Compound	Case	Theory	Remark	Calculated mean energy of the minority-spin Bi p level in the gap (above the valence band edge) [eV]	Calculated bottom of the minority-spin Bi p level in the gap (above the valence band edge) [eV]	Calculated top of the minority-spin Bi p level in the gap (above the valence band edge) [eV]	Filling of the minority-spin Bi p level in the gap [%]	Share on Bi of the minority-spin Bi p level in the gap [%]
4H-SiC (P63mc) doped with bismuth to 1.3×10²¹ cm⁻³ (2.78% of the carbon sites)	periodic neutral impurity centers of 3m symmetry, hexagonal site with a first shell of 4 Si, pristine r2SCAN lattice vectors, non-SOC calculation	DFT-r2SCAN	not checked against measurements; another form is close in energy, and other methods may prefer it; the valence band edge is ill-defined	0.29	-0.33	0.940	100	30